Calculated properties

crystal	space group	system	theory	remark	mean size of an atom's magnetic moment [μB]	largest size of an atom's magnetic moment [μB]
CoSi	P213	antisite disorder, long-range order parameter 0.50, where 1 is ordered and 0 random, begun with parallel moments	PBEsol	the lattice partly rebuilt itself on relaxing; a cell changed shape, which a film might not allow; not fully relaxed	0.03	1.12
hexagonal Co (cobalt metal)	P63/mmc, #194	N atoms randomly occupying interstitial sites, 3.1 per 100 host sites, ferromagnetic initial configuration	PBEsol	-	1.47	1.70